r²SCAN predicts that GaTa4C3 in P6_3/mmc, No. 194 has an elongation of the equilibrium shape of 1.09, a flatness of the equilibrium shape of 1, a share of the equilibrium shape on its main form of face of 38 %, a mean surface energy of the equilibrium shape of 2.44 J/m², a formation energy of a 5 nm particle of -0.413 eV per atom and a sphericity of the equilibrium shape of 0.94.